{"compound": "Ba2SrZr3O9", "space_group": "Pmm2", "method": "MACE-MPA-0 (machine-learned potential)", "lowest Γ-point phonon frequency excluding acoustic modes (imaginary reported as negative) [1/cm]": 51.47}
{"compound": "ordered In0.5Ga0.5As", "space_group": "P3m1", "method": "LDA", "V/N [Å^3/atom]": 25}
{"compound": "PbCdSSe", "space_group": "R3m", "system": "+1.5% biaxial strain in the (0001) plane", "method": "LAK", "calculated energy band gap [eV]": 1.4}
{"compound": "B1 LiCl", "lab value": "band gap 9.5 eV (NaCl structure, approximate value)", "method": "GW (G₀W₀@PBE)", "calculated energy band gap [eV]": 9.2}
{"compound": "Mo2ZrN3", "space_group": "P-6m2", "method": "RPBE", "remark": "doubtful: it includes the strain energy of another functional's geometry", "energy relative to the ordered P-3m1 structure [meV per atom]": 2.238}
{"compound": "Zn6S2Se3Te", "space_group": "Cm", "system": "-2.4% uniaxial strain along [010]", "method": "LDA", "calculated E_g (direct) [eV]": 0.794}
{"compound": "α-Si3N4", "space_group": "P31c", "system": "-3% biaxial strain in the (0001) plane", "lab value": "Si3N4 (amorphous): electron mass 0.5 m_e (film, approximate value)", "method": "GGA-PBE", "remark": "doubtful", "conduction-band effective mass [m_e]": 0.83}
{"compound": "wurtzite BP", "space_group": "P63mc", "lab value": "BP (F-43m): band gap 2.0 eV (298 K)", "method": "HSE", "calculated energy band gap [eV]": 1.9}